LiCu3ZrTe4 (P-43m, cubic), shear strain of +3.6% between the [001] and [110] directions | hybrid DFT (HSE06) | computed band gap: 2.16 eV
In3Al4AsBi6 (R3m, rhombohedral) | GAM | computed band gap: 0.00 eV
PdRu6Sn4 (P3m1, trigonal) | vdW-DF2 | net magnetic moment: 0.23 μB per atom
Ba2Fe2OSe2H2 (I4/mmm, tetragonal) | CHGNet 0.3.0 (machine-learned potential) | volume: 19.4 Å³ per atom
C4H5N3O2 (P1, triclinic), +1.5% [100] uniaxial strain | HSE06+D3 | computed band gap: 3.36 eV
Cr2Cu5Ni (I4/mmm, tetragonal) | DFT (r2SCAN) | net magnetic moment: 1.12 μB per atom
calcium nitride fluoride (Fd-3m, cubic) | PET-MAD-S 1.6 (machine-learned potential) | shear modulus (Hill average): 51.85 GPa | Young's modulus (Hill average): 125.8 GPa | elastic constant C11: 130.4 GPa | elastic constant C12: 44.65 GPa | elastic constant C44: 58.88 GPa | Poisson's ratio (Hill average): 0.214
Mg4SnSiO8 (P3m1, trigonal) | rigid-ion Morse (force field) | volume: 11.7 Å³ per atom